Q: What does HSE06 give for As₂O₃ (space group P4₂/n, #86)?
A: The calculated smallest valence-to-conduction band separation at the same k-point is 4.72 eV and the calculated SOC-corrected band gap is 4.69 eV.
When As2O3 (monoclinic, P21/c) is measured, the band gap is 4.0 eV. When As2O3 (phase not stated) is measured, the band gap is 4.0 eV.

Task: estimate the r2SCAN result for Ti₂CoRh (space group Fm3̄m, #225).
Answer: Im ε_inter at ħω = 0.5 eV 66, Im ε_inter at ħω = 0.75 eV 41, Im ε_inter at ħω = 1 eV 25, Im ε_inter at ħω = 1.25 eV 20, Im ε_inter at ħω = 1.5 eV 16 and Im ε_inter at ħω = 2 eV 22